Simulation summary

compound	space group	system	functional	result
La₂PdZnAs₂O₂	P4̄m2, No. 115	ε = +1.6% along [100], all other strain components zero	r2SCAN	electronic density of states near the Fermi level (within about 0.2 eV) 0.445 states/eV per atom
Cr₂SiMoC₄	P3m1, No. 156	at the lattice parameters of Ti₂SiMoC₄	HSE06	electronic density of states near the Fermi level (within about 0.2 eV) 0.175 states/eV per atom; spin polarization P close to the Fermi level 62.05 %; largest on-site spin moment 2.563 Bohr magnetons
ZrTaNbRu₃	P4mm, No. 99	-	r²SCAN+rVV10	electronic density of states near the Fermi level (within about 0.2 eV) 0.839 states/eV per atom
MnCo4Ga3	R-3m	-	HSE03	electronic density of states near the Fermi level (within about 0.2 eV) 0.453 states/eV per atom; spin polarization P close to the Fermi level -49.18 %; largest on-site spin moment 3.990 Bohr magnetons
ZrMoP	P-62m	-	rMS-RPBEl	electronic density of states near the Fermi level (within about 0.2 eV) 0.412 states/eV per atom
Y₂Ni₂Te	P6̄m2, No. 187	-	r2SCAN	electronic density of states near the Fermi level (within about 0.2 eV) 1.090 states/eV per atom; direction-averaged ω_p 2.887 eV; in-plane Drude plasma frequency 3.430 eV; (ρλ)_avg over directions 17.90 10⁻¹⁶ Ω m²; basal-plane ρλ 12.91 10⁻¹⁶ Ω m²; ρλ product along [001] 79.00 10⁻¹⁶ Ω m²
A15 Cr₃Pt	-	at 6 GPa	optB86b-vdW	electronic density of states near the Fermi level (within about 0.2 eV) 1.486 states/eV per atom
GaGeAs	R-3m	-	optPBE-vdW	electronic density of states near the Fermi level (within about 0.2 eV) 0.034 states/eV per atom
3R-niobium disulphide	R3m, No. 160	[112̄0], [0001] shear strain component = +4.5%	rVV10	electronic density of states near the Fermi level (within about 0.2 eV) 0.993 states/eV per atom; mean Fermi speed 2.083 10⁵ m/s; strain energy 1.120 meV atom⁻¹; shearing stress 0.397 GPa
gamma-titanium aluminide	-	-1% [001] uniaxial strain	HISS	electronic density of states near the Fermi level (within about 0.2 eV) 0.497 states/eV per atom; mean Fermi speed 5.981 10⁵ m/s; strain energy 1.029 meV atom⁻¹; uniaxial stress σ (positive in tension) -1.565 GPa
SrPt2SiAl	I-4m2	-	rev-vdW-DF2	electronic density of states near the Fermi level (within about 0.2 eV) 0.472 states/eV per atom
SnCdSeTe	P4mm, No. 99	-	PBEsol	electronic density of states near the Fermi level (within about 0.2 eV) 0.220 states/eV per atom; mean Fermi speed 6.092 10⁵ m/s; G_Hill 18.76 GPa; E_VRH 49.57 GPa; ν_H 0.321; aggregate compressional wave velocity V_P 3.250 km s⁻¹
Cu₂AsTe	P6̄m2, No. 187	-	PBEsol	electronic density of states near the Fermi level (within about 0.2 eV) 0.475 states/eV per atom; mean Fermi speed 7.506 10⁵ m/s; direction-averaged ω_p 7.523 eV; in-plane Drude plasma frequency 7.090 eV; intraband plasma frequency ω_p (E ∥ c) 8.321 eV; (ρλ)_avg over directions 8.223 10⁻¹⁶ Ω m²
MnOsAl	P4/nmm, No. 129	+1% [100] uniaxial strain	HSE06	electronic density of states near the Fermi level (within about 0.2 eV) 0.462 states/eV per atom; strain energy 1.113 meV atom⁻¹; uniaxial stress σ (positive in tension) 2.932 GPa
LaNiAgGa	R3m	-	rev-vdW-DF2	electronic density of states near the Fermi level (within about 0.2 eV) 0.727 states/eV per atom; mean Fermi speed 3.652 10⁵ m/s
Ti₃Au	Cmcm, No. 63	at the lattice parameters of Ti₃Rh	HSE06	electronic density of states near the Fermi level (within about 0.2 eV) 0.544 states/eV per atom